PBEsol predicts that tetragonal Co3Cu (space group I4/mmm) has a unit cell dimension a of 3.490 Å, a unit-cell parameter c of 6.979 Å, a crystal density of 9.389 g/cc, a mean NN distance of 2.468 Å and a smallest interatomic separation of 2.468 Å.